Simulation summary

When the neutral O vacancy (site 3 of 4) in monoclinic MgNiP2O7 (C2) (supercell of 33 atoms) is calculated with HSE (remark: doubtful), the calculated width of the largest electronic gap close to EF is 3.717 eV.
We ran GAM on P replacing S (next to 1 Nb and 2 Ta) in orthorhombic TaNb2WS8 (Pmm2) (site fraction 1/16) and found that its mean density of states in a window of roughly ±0.4 eV centred on EF is 0.538 states/eV per atom.
We ran GGA-PBEsol on Zn replacing Al (site 2 of 2) in rhombohedral InAlO3 (R3) (site fraction 1/8) and found that its a-axis length is 5.112 Å, its lattice constant c is 14.93 Å, its mean dopant–neighbour distance over the 6 closest atoms is 2.093 Å and its change in cell volume per atom is 0.785 %.
We ran v2-sregTM on tetragonal Mn2CoZn (P4mm) and found that its mean density of states in a window of roughly ±0.2 eV centred on EF is 0.824 states/eV per atom, its Fermi-surface average of vF is 1.625 10⁵ m/s, its spin polarization near the Fermi level is 19.14 % and its maximum atom-resolved spin moment is 2.564 μB.
We ran GGA-PBEsol on La replacing Sc (site 1 of 5) in tetragonal Sc12TiAl3 (P4/mmm) (site fraction 1/24) and found that its ΔE_sub is 0.32 eV.
We ran HISS on the (11-20) surface of YSc2Pd4Zn (R-3m) (6.8 Å film) and found that its E_vac − EF is 3.65 eV.
We ran LDA on the (11-20) surface of CuGeAsS (R3m) (9.6 Å film) and found that its ionization energy is 5.02 eV.
When orthorhombic Cu3VSe2Te2 (Cmm2) is calculated with PBEsol+DMFT, the maximum dynamically screened moment of a d shell in the paramagnetic state is 0.046 μB and the largest instantaneous d-shell magnetic moment is 1.828 μB.
When P substituting for N (2-fold site) in Rb2PtC4N4 (Imma) (1 in 16) is calculated with HSE (remark: doubtful: the cell isn't fully relaxed), the calculated width of the largest electronic gap close to EF is 3.882 eV and the calculated E_gap (HOMO-LUMO) is 3.882 eV.
We ran MACE-MPA-0 (machine-learned potential) on the neutral S vacancy in rhombohedral Mn3Sn2S2 (R-3m) (28-atom cell, μi = μi(pure element)) and found that its energy of formation is 2.05 eV.
We ran HSE on Pb replacing Al in tetragonal KAlSiO4 (I-4) (site fraction 1/4) and found that its a-axis length is 5.355 Å, its lattice constant c is 7.922 Å, its mean dopant–neighbour distance over the 4 closest atoms is 2.161 Å and its change in cell volume per atom is 4.618 %.
When LaNiGe (P63/mmc) is calculated with GGA-PBEsol, the elastic stiffness constant C33 is 116.1 GPa, the elastic stiffness constant C44 is 32.00 GPa, the ν (Hill average) is 0.363, the longitudinal wave velocity of the polycrystalline aggregate is 4.273 km s⁻¹, the polycrystalline transverse sound velocity is 1.979 km s⁻¹ and the θD from elastic constants is 242.4 K.
When Ru2Ir3Zn (P4/mmm) is calculated with GGA-PBEsol, the mean density of states in a window of roughly ±0.4 eV centred on EF is 0.776 states/eV per atom.
We ran GGA-PBEsol on rhombohedral Co2PtNi3 (R-3m) and found that its mean density of states in a window of roughly ±0.4 eV centred on EF is 1.238 states/eV per atom, its spin polarization near the Fermi level is -60.91 %, its G_Hill is 100.1 GPa, its Hill-averaged Young's modulus is 263.9 GPa, its elastic stiffness constant C11 is 412.1 GPa and its elastic stiffness constant C12 is 181.3 GPa.
We ran MS-PBEl on As substituting for Se in Ca2SeTe (P4/mmm) (25% As) (remark: doubtful: differences from other cells or methods may come from unequal k-meshes, smearings or other settings) and found that its maximum atom-resolved spin moment is 0.290 μB.
We ran r²SCAN on the (110) surface of cubic MnRu2Sn (Fm-3m) (8.7 Å thick layer) (remark: not the ground state) and found that its magnetization M is 0.78 Bohr magnetons per atom.
When a slab cut parallel to the (001) plane of ScHfAg (~12 Å thick ({001} of the parent tetragonal lattice)) is calculated with SOGGA, the E_vac − EF is 3.78 eV.
We ran GGA-PBEsol on the (110) surface of tetragonal ordered GaP0.5Sb0.5 (I-42d) (4.1 Å thick layer) and found that its ionization energy is 5.17 eV.
When Ru replacing Hf in orthorhombic HfWSi (Pnma) (site fraction 1/8) is calculated with HISS, the mean density of states in a window of roughly ±0.4 eV centred on EF is 0.263 states/eV per atom.
We ran vdW-DF3-opt2 on trigonal Cs3ClBr2 (P-3m1) (remark: doubtful) and found that its hole effective mass (harmonic mean over directions) is 2.132 m_0.
We ran GGA-PBEsol on the (10-10) surface of alpha-NiS (5.9 Å thick layer) and found that its mean density of states in a window of roughly ±0.2 eV centred on EF is 0.623 states/eV per atom.
When TiAl3 (I4/mmm) is calculated with sX-LDA, the mean density of states in a window of roughly ±0.4 eV centred on EF is 0.321 states/eV per atom.
When a neutral Ti-on-Pb antisite defect (site 2 of 3) in trigonal Pb3Zr2TiO9 (P3m1) (30-atom cell, μi = μi(pure element)) is calculated with HSE (remark: doubtful: it includes the strain energy of another functional's geometry), the energy of formation is -0.87 eV.
When rhombohedral Ba3Lu4O9 (R32) is calculated with SevenNet-l3i5 (machine-learned potential), the G_Hill is 56.08 GPa, the Hill-averaged Young's modulus is 143.2 GPa, the elastic stiffness constant C11 is 196.7 GPa, the elastic stiffness constant C12 is 75.91 GPa, the elastic stiffness constant C13 is 50.22 GPa and the elastic stiffness constant C33 is 217.7 GPa.